DFT results

Task: estimate the HSE06 result for LaY3Si4 in Cm, monoclinic (Cm site ordering, fraction of unlike pairs = 44%) (remark: doubtful: it includes the strain energy of another functional's geometry).
Answer: ΔE relative to the Amm2 ordered structure (39% unlike pairs) -9.302 meV/atom